DFT results

## ordered Sb$_{2}$Se$_{0.75}$Te$_{0.25}$ (P3m1)
r2SCAN+D3(BJ) results
remark: doubtful
density of states within about 0.4 eV of the Fermi level: 0.417 states/eV per atom

## MnPtAs (F-43m), no spin
MS2 results
remark: doubtful
density of states within about 0.4 eV of the Fermi level: 0.915 states/eV per atom

## ordered Hf$_{0.5}$Zr$_{0.5}$N (P$\bar{6}$m2), P-6m2 order with 50% unlike pairs
LDA results
remark: doubtful: the k-mesh, or the interpolation on it, may be too coarse
density of states within about 0.4 eV of the Fermi level: 0.256 states/eV per atom

## ReW3S2Se6 (Pm), (001) in-plane biaxial strain of +1%
LDA results
density of states within about 0.4 eV of the Fermi level: 0.211 states/eV per atom

## HfNbZr2S8 (C222)
r2SCAN results
remark: doubtful
density of states within about 0.4 eV of the Fermi level: 0.323 states/eV per atom

## TiWO$_{5}$ (Pmm2)
WC results
density of states within about 0.4 eV of the Fermi level: 0.121 states/eV per atom

## Sn4Se5Te3 (P3m1)
PBE results
density of states within about 0.4 eV of the Fermi level: 0.510 states/eV per atom

## MoTiSe3Te (P21/m)
r2SCAN+rVV10 results
density of states within about 0.4 eV of the Fermi level: 0.290 states/eV per atom

## NbMo$_{2}$N$_{3}$ (P$\bar{6}$m2), +1% biaxial strain in the (10-10) plane
RPBE results
density of states within about 0.4 eV of the Fermi level: 0.445 states/eV per atom

## orthorhombic dinickel germanide, -2.25% biaxial strain in the (001) plane, other dimensions held
WC results
density of states within about 0.4 eV of the Fermi level: 0.476 states/eV per atom

## TiMo2PtS8 (P3m1), -2% biaxial strain in the (0001) plane
optB88-vdW results
density of states within about 0.4 eV of the Fermi level: 0.311 states/eV per atom

## NbNi$_{9}$Ga$_{2}$ (P4/mmm), -2% biaxial strain in the (001) plane
PBEsol results
remark: doubtful: the average over energy may be far from the value at the Fermi level itself, and can even change the other way
density of states within about 0.4 eV of the Fermi level: 0.531 states/eV per atom

## alpha-pentatantalum trisilicide (I4/mcm), +1.6% biaxial strain in the (001) plane
PBEsol results
density of states within about 0.4 eV of the Fermi level: 0.373 states/eV per atom
energy relative to the unstrained cell: 10.56 meV/atom
mean in-plane stress, positive in tension: 6.656 GPa

## Ba$_{2}$Mn$_{2}$Sb$_{2}$O (P6$_{3}$/mmc), -1.5% uniaxial strain along [0001], other dimensions held
PBE results
density of states within about 0.4 eV of the Fermi level: 0.356 states/eV per atom
spin polarisation near the Fermi level: -22.30 %
largest spin moment on one atom: 4.128 μB
energy relative to the unstrained cell: 1.435 meV/atom
uniaxial stress, positive in tension: -1.009 GPa

## Mo$_{3}$TaS$_{6}$Se$_{2}$ (P3m1), -1.5% biaxial strain in the (0001) plane
PBE results
density of states within about 0.4 eV of the Fermi level: 0.178 states/eV per atom

## face-centered cubic gold
PBE results
density of states within about 0.4 eV of the Fermi level: 0.282 states/eV per atom
highest zone-centre vibration of the computed cell: 134.7 cm⁻¹

## σ-Ta$_{2}$Al (P4$_{2}$/mnm), -0.5% uniaxial strain along [110]
PBEsol results
density of states within about 0.4 eV of the Fermi level: 0.625 states/eV per atom
energy relative to the unstrained cell: 0.363 meV/atom
uniaxial stress, positive in tension: -1.359 GPa

## Ti$_{3}$Nb$_{3}$Al$_{2}$C$_{4}$ (P3m1), +1.5% biaxial strain in the (0001) plane
PBE results
density of states within about 0.4 eV of the Fermi level: 0.329 states/eV per atom

## Ti$_{2}$Pt$_{2}$SSe$_{7}$ (P3m1), +5.4% shear strain between [1-100] and [11-20]
PW91 results
density of states within about 0.4 eV of the Fermi level: 0.301 states/eV per atom

## ZrSi5C3Ge3 (P3m1)
PBEsol results
density of states within about 0.4 eV of the Fermi level: 0.274 states/eV per atom

## W3MoS2Te6 (Pm), +1% biaxial strain in the (001) plane
PBEsol results
density of states within about 0.4 eV of the Fermi level: 0.327 states/eV per atom

## TiSn$_{2}$PtS$_{8}$ (P2/m), -0.75% uniaxial strain along [100]
PBE+D3(BJ) results
density of states within about 0.4 eV of the Fermi level: 0.164 states/eV per atom
energy relative to the unstrained cell: 0.512 meV/atom
uniaxial stress, positive in tension: -0.938 GPa

## W$_{2}$MoReSe$_{8}$ (P3m1)
PBE+D3(BJ) results
density of states within about 0.4 eV of the Fermi level: 0.253 states/eV per atom
spin polarisation near the Fermi level: 10.58 %
largest spin moment on one atom: 0.236 μB

## Ti$_{6}$AgAu (P4/mmm), P4/mmm order with 33% unlike pairs
WC results
density of states within about 0.4 eV of the Fermi level: 1.587 states/eV per atom